Simulation summary

TlAgS$_{2}$ (space group I$\bar{4}$2d)
functional: r2SCAN
crystal density: 6.07 g cm⁻³
energy above the lowest-energy combination of other phases: 7 meV per atom
cohesive energy per atom: 2.94 eV atom⁻¹
density of states at the Fermi level: 0.01 per eV per atom

Sr4Zr3O10 (space group Pbca)
functional: r2SCAN
crystal density: 5.27 g cm⁻³
energy above the lowest-energy combination of other phases: 5 meV per atom
cohesive energy per atom: 6.60 eV atom⁻¹

Sr23MgNb4O32 (space group Cm)
functional: r2SCAN
crystal density: 4.78 g cm⁻³
energy above the lowest-energy combination of other phases: 95 meV per atom
cohesive energy per atom: 5.59 eV atom⁻¹

EuTiO$_{3}$ (space group Pm$\bar{3}$m)
functional: r2SCAN
crystal density: 6.94 g cm⁻³
energy above the lowest-energy combination of other phases: 15 meV per atom
cohesive energy per atom: 6.53 eV atom⁻¹
density of states at the Fermi level: 0.26 per eV per atom
measured: density = 6.952 g/cm³ (perovskite type, X-ray cell volume)